DFT results

ZrO2 in the tetragonal P42/nmc structure with Be replacing 3.12% of the cations, charge-balanced by vacancies on 1.56% of the O sites (in-plane lattice fixed to the polar phase's (001) plane at -2% biaxial strain, most stable orientation of this phase, one Zr31BeO63 special quasirandom structure) was studied in r²SCAN+rVV10 (remark: this method missed its lab check), where its direction-averaged clamped-strain static permittivity equals 38.4, its static permittivity normal to the film at fixed strain, with its fourfold axis in the film's plane equals 50.5, its lowest eigenvalue of the clamped static dielectric tensor equals 19.4, its median principal value of the static relative permittivity tensor, constant strain equals 43.9 and its largest principal static ε_r at constant strain equals 51.9.
A Ga monovacancy (V_Ga) in β-Ga2O3 (charge +2, spin 3/2, on the Ga site with 4 O at a mean 1.84 Å, about C1 symmetry, nucleus: Ga with 6 O at 1.92 to 2.09 Å, 2.0 Å from the atom with the most spin) was studied in PBEsol on HSE06 geometries (remark: a lower, rearranged state exists; the state is in doubt; the ground state is unsure), where its ⁶⁹Ga quadrupole coupling constant equals 10.7 MHz and its net unpaired spin inside the atomic Voronoi polyhedron equals -0.007 electrons.
Within HSE06, Mg on Zn's site next to a vacancy of Zn in wurtzite ZnO (P63mc) (charge +1, spin 3/2, about Cs symmetry, nucleus: O with 3 Zn at 2.00 to 2.01 Å, with the most spin, mean of 2 alike) is found to have a ¹⁷O principal hyperfine coupling constant (smallest in magnitude) of 23.5 MHz, a principal component of A(¹⁷O) with the second-largest magnitude of 23.5 MHz, a largest-magnitude principal value of the ¹⁷O hyperfine tensor of -100 MHz and a core-polarization contribution to the ¹⁷O isotropic hyperfine coupling constant of 35.6 MHz.
An In atom (bonded to 6 O; 3.73 Å from the defect) at an O vacancy (charge 0; the missing O was bonded to 4 In; nearest metals In at 1.8 Å, In at 2.0 Å, In at 2.6 Å, In at 3.0 Å and In at 3.7 Å) in In2O3 with an amorphous structure was studied in LAK on r²SCAN geometries (remark: such values missed their lab check, which had only other elements; a learned potential made the glass; it may ionize in a larger cell), where its C_Q(¹¹⁵In) equals -174 MHz.
gaseous SnH(OMe)3 (name: hydridotrimethoxotin) was studied in ωB97M-V//ωB97X-D3(BJ), where its cation energy change on optimisation from the neutral molecule's geometry equals -0.76 eV.
The reaction O-H* + RuO4 → O-RuO3(OH)* at a full inhibitor layer of octylphosphonic acid (bound by OctPO3H2 + OH* → PC8H18O3* + H2O; 4.1 per nm²), less one molecule per cell, on a-SiO2 with a surface OH coverage of 4.1 per nm² (1.45 nm² periodic slab, gas held at 10 Pa) was studied in transition-state theory on rev-vdW-DF2//r²SCAN+rVV10 (remark: not checked against measurements; an unconfirmed saddle; one patch of a glass that a learned potential made; the product can fall back, so it assumes a further step that takes 1 s; the reference layer relaxed to a lower form; the slab has a lower form; with estimated vibrations), where its log₁₀ of the net reaction rate per surface site (s⁻¹) at 150 °C, side reactions ignored equals -23.2, its log₁₀ of the net reaction rate per surface site (s⁻¹) at 250 °C, side reactions ignored equals -21.1 and its log₁₀ of the net reaction rate per surface site (s⁻¹) at 350 °C, side reactions ignored equals -19.6.
Within B3LYP-D4/C-PCM with no outer waters, the aqueous [Ni(C2H3O2)(OH)(H2O)4] complex (octahedral, triplet, ligand bound by 1 carboxyl O; ligand, in any protonation state: acetate) is found to have an O–H bond length of the H with the most positive partial charge of 0.971 Å, a vibrational zero-point energy of 423.5 kJ mol⁻¹ and a coordination number of Ni of 6.
Within harmonic transition-state theory on RPBE//rev-vdW-DF2, the reaction AlH2(N(CH3)3)* → AlH2* + N(CH3)3* on Al-terminated θ-CuAl2(001) is found to have a log10 of the forward rate constant in s⁻¹ at 200 °C of 5.6, a log10 of the forward rate constant in s⁻¹ at 300 °C of 7.0, a log10 of the forward rate constant in s⁻¹ at 400 °C of 8.0 and a log10 k_b (s⁻¹ per site, unit coverages) at 300 °C of 9.1.
An O atom (neighbours Zn at 1.98 Å (which has 4 O), In at 2.07 Å (4 O), Zn at 2.09 Å (4 O), Zn at 2.13 Å (4 O); 2.54 Å from the defect) at an O vacancy (charge +2; the missing O was bonded to 2 In and 2 Zn; nearest metals In at 2.5 Å, Zn at 2.6 Å, Zn at 2.6 Å, Zn at 2.6 Å and In at 2.7 Å) in amorphous mixed oxide of indium, gallium and zinc in the atomic proportions 5:1:6 was studied in r²SCAN with half a core hole (remark: such values missed their lab check; a learned potential made the glass), where its defect-induced shift of the same atom's O K-edge onset equals -0.56 eV and its O K-edge NEXAFS centroid shift referenced to the same atom without the defect equals -0.30 eV.
Within HSE06 (relaxed in HSE06), nitrogen substituting for oxygen in amorphous indium gallium oxide with In:Ga = 1:2 (at an O site originally bonded to Ga at 1.85 Å, In at 2.12 Å, In at 2.19 Å, Ga at 2.21 Å, Fermi level at the conduction band minimum, against ½N2 and ½O2) (remark: a learned potential made the glass; not checked against measurements, and a related check on crystals missed; one site in one model; a lower form of another sort isn't counted) is found to have a defect formation energy E^f[X^q] for q = 0 of 5.69 eV.
Within HSE06 ΔSCF on r²SCAN geometries, a Ga atom (neighbours O at 1.83, 1.84 and 1.89 Å; H at 1.59 Å; nearest metal Zn at 3.09 Å; 1.59 Å from the defect) at an O vacancy holding one H (charge -1; as H on metal; the missing O was bonded to 2 In, 1 Ga and 1 Zn; nearest metals Zn at 1.8 Å, Ga at 1.9 Å, In at 2.0 Å, In at 2.6 Å and In at 3.8 Å) in low-density a-InGaZnO4 (ρ = 5.24 g/cm³) (remark: not checked against measurements; a learned potential made the glass; it may ionize in a larger cell; metals trap two of the electrons, and in HSE06 such forms are almost never as stable as charge +1; without the cell's charged background, about 0.2 eV higher per unit of positive charge) is found to have a Ga 2p chemical shift in binding energy, referenced to the average of all Ga sites in the defect-free film of -0.26 eV.
Within LDA, polar orthorhombic (Pca21) Hf0.5Zr0.5O2 with Ge on 6.25% of the cation sites ((001) film at +1% biaxial strain, one quasi-random Hf15Zr15Ge2O64 cell) (remark: not checked against measurements) is found to have an a-axis lattice parameter of 5.266 Å, a lattice constant b of 5.027 Å and a unit-cell dimension along the c axis of 4.971 Å.
Within r²SCAN with a full core hole, an O atom (of a hydroxyl; neighbours In at 2.12 Å (which has 7 O), In at 2.18 Å (6 O); H at 0.992 Å; 0.99 Å from the defect) at interstitial H (charge +1; as a hydroxyl; nearest metals In at 2.4 Å, In at 2.8 Å, Zn at 2.8 Å, In at 2.8 Å and In at 2.9 Å) in amorphous mixed oxide of indium, gallium and zinc in the atomic proportions 3:1:1 (broadening width 1 eV, energies corrected to reproduce the experimental peak in ZnO) (remark: not checked against measurements; a learned potential made the glass) is found to have an O K-edge σ_abs at peak 1 of 4 of 0.73 Mb, an O K-edge XAS peak cross-section (peak 2 of 4) of 0.77 Mb, a maximum cross-section of the 3rd of 4 peaks in the O K-edge absorption spectrum of 1.03 Mb and an O K-edge absorption cross section at the 4th of 4 peaks of 0.91 Mb.
Within transition-state theory on HSE06-D3(BJ)//r²SCAN+rVV10, acetylacetone (enol) adsorbed on hydroxylated monoclinic ZrO2 (-111) surface with a bridging OH density of 4.5 nm⁻² (in-plane cell area 1.33 nm²) (remark: not checked against measurements) is found to have an Arrhenius activation energy E_a,des for desorption of the intact molecule, T = 250 °C of 1.15 eV, a log10 of the molecular desorption rate constant in s⁻¹ at 150 °C of 4.8, a log10 of the molecular desorption rate constant in s⁻¹ at 250 °C of 7.4, a log10 of the molecular desorption rate constant in s⁻¹ at 350 °C of 9.2 and a log10 of the molecular desorption rate constant in s⁻¹ at 450 °C of 10.4.
Within r²SCAN+rVV10 on r²SCAN geometries, the recoil ejection of H from the surface of initially adsorbate-free W(110) slab with H added at an areal density of 4.7 nm⁻² (T = 0 K, cell area A = 0.85 nm², outward recoil ⊥ surface, outermost H bound to 3 substrate W atoms) (remark: the same calculation in r2SCAN missed its lab check on differences between elements' cohesive energies) is found to have an energy to remove a neutral H atom to infinity without relaxation of 3.21 eV.
An O atom (bonded to 2 In and 1 Zn; 3.16 Å from the defect) at an O vacancy (charge 0; the missing O was bonded to 4 In; nearest metals In at 1.7 Å, In at 1.9 Å, In at 2.4 Å, In at 2.7 Å and In at 3.6 Å) in amorphous mixed oxide of indium, gallium and zinc in the atomic proportions 2:1:1 was studied in LAK on r²SCAN geometries (remark: such values missed their lab check; a learned potential made the glass), where its NQCC C_Q for ¹⁷O equals 4.70 MHz.
Within B2GP-PLYP-D3(BJ)//ωB97X-D3(BJ), gas-phase PH2⁺ production via e⁻ + PH2(OH) → PH2⁺ + OH + 2e⁻ (remark: not checked against measurements) is found to have a 0 K thermochemical limit for the reaction of 13.50 eV.
Bis(cyclopentadienyl)cobalt adsorbed on a full inhibitor layer of acetic acid (bound by AcOH → C2H3O2* + ½ H2; 6.7 per nm²), less one molecule per cell, on clean Cu(111) surface (1.48 nm² periodic slab, gas held at 10 Pa) was studied in transition-state theory on rev-vdW-DF2//r²SCAN+rVV10 (remark: not checked against measurements; with estimated vibrations), where its log10 θ_eq of the intact molecule at 250 °C, neglecting reactions equals -6.6.
the reaction Al(C2H5)2(Cp)* → Al(C2H5)2* + (Cp)* on Al-terminated Al3Ti(110) was studied in harmonic transition-state theory on RPBE//rev-vdW-DF2 (remark: the barrier may be far too high, as the path may not begin at the reactant's lowest pose; DFT didn't follow the whole path; the reactant is unbound in this method, so this means little), where its log10 of the forward rate constant in s⁻¹ at 200 °C equals 10.3, its log10 of the forward rate constant in s⁻¹ at 300 °C equals 10.9 and its log10 of the forward rate constant in s⁻¹ at 400 °C equals 11.3.
the bcc Mo(110) / 45.5 O atoms per nm² / hcp Ru(0001) junction (bottom layer named first, 14:15 surface-cell coincidence, residual strain ≤ 1.4%, close-packed rows at 11° to those of the preceding crystal) was studied in r2SCAN (remark: this method missed its lab check; an idealized interface; the parted faces rebuild; a lower structure may exist), where its W_sep,min equals 0.95 J m-2.
Within r²SCAN+rVV10, polar orthorhombic (Pca21) Hf0.5Zr0.5O2 with Si on 6.25% of the cation sites ((001) film at -2% biaxial strain, one quasi-random Hf15Zr15Si2O64 cell, uniform polarization reversal with the polar and spacer layers swapping roles) (remark: this method missed its lab check; real films switch at far lower fields) is found to have a theoretical intrinsic coercivity from the steepest slope of the polarization-reversal path, forward of 8.2 MV/cm and an intrinsic coercive field for backward switching, from the steepest slope of the energy path of 9.4 MV/cm.
The bound F–vacancy pair, with the vacancy on the Nb site, in NbAl3 (I4/mmm) (relative to the defect-free crystal, F adjacent to 2 Al, HF as F source and H2 as by-product, pure Nb as reservoir for the removed Nb) was studied in r2SCAN (remark: not checked against measurements), where its heat of solution without zero-point correction equals 2.54 eV and its zero-point-corrected energy of solution ΔE_sol equals 2.47 eV.
The reaction Al-O + H2 → Al-H + H-O of one molecule with one Al-O bond in amorphous-phase Al2O3 (for cleavage of one 1.83 Å bond chosen for its low transition- and final-state energies, with attack on Al bound to 5 O and the leaving O bridging 3 Al at 118° and 148° to the cleaved bond) was studied in r²SCAN on r²SCAN+rVV10 geometries (remark: the same calculation in r2SCAN+rVV10 missed its lab check on reaction energies; a learned potential made the glass; other bonds change too; the search is unsure in glasses with a metal; includes a lasting rearrangement of the glass), where its net reaction energy E_rxn (reference: molecule in vacuum and empty glass matrix, negative values favorable) equals 0.54 eV.
180° domain wall on (010) in ferroelectric orthorhombic Pca2_1 HfO2 with F substituted for O at the wall (tetragonal order parameter of equal sign on both sides, polar layers in registry, charge q = +1, defect at (0.25, 0.75, 0.25) referred to the nonpolar parent cell, O site (CN 3), 53 Å² of wall per defect) was studied in r²SCAN+rVV10 (remark: not checked against measurements; uncorrected for its images' field, which can attract the wall), where its defect-to-DW binding energy (positive means attraction) equals -0.003 eV and its magnitude of the defect energy difference between the two domains equals 0.008 eV.
the reaction Hf(N(CH3)2)2(NH)* + H* → Hf(N(CH3)2)(NH)* + HN(CH3)2* on Hf/N-terminated HfN(100) was studied in harmonic transition-state theory on rev-vdW-DF2 (remark: this method missed its lab check on barriers; the program warned about an electronic state; the saddle is only one stage's, and another may be higher; DFT didn't follow the whole path), where its log10 of the forward rate coefficient in s⁻¹ per surface site at 200 °C, for unit coverages of the reactants equals -11.4, its log10 of the forward rate coefficient in s⁻¹ per surface site at 300 °C, for unit coverages of the reactants equals -6.8, its log10 of the forward rate coefficient in s⁻¹ per surface site at 400 °C, for unit coverages of the reactants equals -3.6 and its log10 k_b (s⁻¹ per site, unit coverages) at 300 °C equals 2.3.
Within PBEsol, polar orthorhombic (Pca21) ZrO2 with Sc on 6.25% of the cation sites and compensating vacancies on 1.56% of the O sites ((111) film at -3% biaxial strain, one quasi-random Zr30Sc2O63 cell, lowest unconstrained path found for polarization reversal in 32 formula units) (remark: not checked against measurements; the path passes a structure below both polar states) is found to have a transition-state energy for polarization switching, relative to the initial polar state of 6.0 meV per formula unit.
A neutral Ge atom on In's site in InP(001) 2×2 surface under H coverage (1 H/dimer, cell area 1.39 nm²) was studied in r²SCAN+rVV10 (remark: this method missed its lab check), where its segregation energy from the tenth atomic layer to the second atomic layer (negative if favourable) equals -0.40 eV, its segregation energy from the tenth atomic layer to the fourth atomic layer (negative if favourable) equals -0.24 eV, its segregation energy from the tenth atomic layer to the sixth atomic layer (negative if favourable) equals -0.06 eV and its segregation energy from the tenth atomic layer to the eighth atomic layer (negative if favourable) equals -0.02 eV.
the reaction of water with SiH(SiH3)2-Cl (a cluster model for silicon previously etched with a halogen) that breaks the Si-Cl bond in aqueous solution (alternative direct route with no adduct rather than the lowest route found, in neat water with 3 additional explicit waters) was studied in r²SCAN-D4/SMD//B3LYP-D4 (remark: this method missed its lab check), where its Gibbs energy of activation at 25 °C taken as the largest increase from the reactants or any preceding minimum equals 32.7 kJ mol⁻¹.
Within rev-vdW-DF2, an adlayer of MoCp on Mo/Si-terminated tetragonal MoSi2(110) (slab cell with a surface area of 1.61 nm²) (remark: not checked against measurements; at best metastable in rev-vdW-DF2; a forced packing, past saturation) is found to have an adsorbate formation energy averaged over the layer, 5.6 nm⁻², with chemical potentials set by Mo(s), CH4(g) and H2(g) of 6.10 eV.
an unsupported (101) nanosheet comprising 12 cationic layers of orthorhombic Pca21-Hf0.5Zr0.5O2 (P along c, Hf and Zr ordered on alternate planes, F⁻ adsorption on the positive side and F-for-O substitution on the negative side, 1 of each per 37 Å²) was studied in r²SCAN+rVV10 (remark: not checked against measurements), where its interlayer relaxation between cation layers 7 and 8 relative to the bulk (numbered from the positive polar surface) equals -0.3 %, its interlayer relaxation between cation layers 8 and 9 relative to the bulk (numbered from the positive polar surface) equals 0.6 %, its interlayer relaxation between cation layers 9 and 10 relative to the bulk (numbered from the positive polar surface) equals -1.7 %, its interlayer relaxation between cation layers 10 and 11 relative to the bulk (numbered from the positive polar surface) equals 5.3 % and its interlayer relaxation between cation layers 11 and 12 relative to the bulk (numbered from the positive polar surface) equals -9.2 %.
Hf adatom on free-standing monolayer h-BN was studied in rev-vdW-DF2 (remark: not checked against measurements), where its binding energy of the free neutral atom to the sheet (positive if bound) equals 0.80 eV.
Within r²SCAN+rVV10, one Hf atom on free-standing graphene with a divacancy whose 4 rim atoms are replaced by N and O in turn (at the transition state for passing through) (remark: the spin state depends on the k-mesh) is found to have a Hirshfeld atomic spin moment, Hf of 0.87 μB and a spin moment of the whole cell (N↑ − N↓) of 1 μB.